tetragonal MnCoZn₂ (space group I4/mmm), under 3 GPa | HSE06 | net magnetization 1.41 μ_B/atom
orthorhombic TiNiCu₄Al₂ (space group Pmmm), -2% (010) biaxial strain | PBEsol | volume 12.4 A^3/atom
tetragonal CoZn (space group P4/mmm) | MS-PBEl (remark: doubtful: it relaxed to a cell whose proportions differ from the given one's by over 8%) | net magnetization 0.80 μ_B/atom
B2 CuZn, +1.5% (111) biaxial strain | PET-OMAD-S (machine-learned potential) | lowest ω_opt(Γ) (< 0 if imaginary) 186.9 cm^-1
monoclinic CdAlInS₂Te₂ (space group C2) | r²SCAN | volume 29.7 A^3/atom
monoclinic In₂PbCl₂Br₂ (space group C2/m) | LDA | electron effective mass m* 0.66 mₑ
monoclinic SnGe₃Se₃Te (space group Pm) | r2SCAN+rVV10 | formation energy -0.19 eV atom⁻¹
chalcopyrite AgInSe2 (space group I-42d), +2.4% uniaxial strain along [001], other dimensions held | evGW0@r2SCAN | theoretical energy band gap 0.70 eV [lab value: unstrained AgInSe2 (I-42d): band gap = 1.18 eV]